DFT results

formula & space group & theory & visible light transmittance of a film 200 nm thick [%] & Q_LSP (−ε′/ε″) at 555 nm & R at 555 nm [%] & variation of reflectance R with polarisation at 555 nm [points] \\
\hline
orthorhombic lanthanum ditelluride (LaTe2) & Pma2 & r²SCAN & 0.00 & 0.00 & 32 & 5 \\